{"formula": "Al(CH₃)F₂* splitting into AlF₂* and CH₃* on the (110) facet of D0₂₃-ZrAl₃, Al-terminated", "xc": "RPBE//rev-vdW-DF2", "activation barrier from the adsorbed reactant [eV]": 0.44, "energy of the transition state relative to the gas-phase reactant [eV]": -0.92}